Calculated properties

Q: What does PBEsol give for TiZr2Y3N6 in C2/m, no. 12?
A: The DOS near E_F (about ±0.4 eV) is 0.283 states/eV per atom, the polycrystalline shear modulus in the Voigt-Reuss-Hill approximation is 155.8 GPa, the modulus of elasticity (Hill average) is 377.6 GPa, the highest Γ-point phonon frequency of the simulation cell is 574.3 1/cm, the YTiN2–YZrN2 mixing energy (R-3m endmembers as reference) is 14.34 meV/atom and the Hill-averaged Poisson ratio is 0.212.

Q: What does PBEsol give for ordered Si1.5Ge0.5C3 in Cm, no. 8 ((100) biaxial strain, ε = -0.75%)?
A: The min. optical phonon freq. at Γ (imag. as negative) is 160.9 1/cm.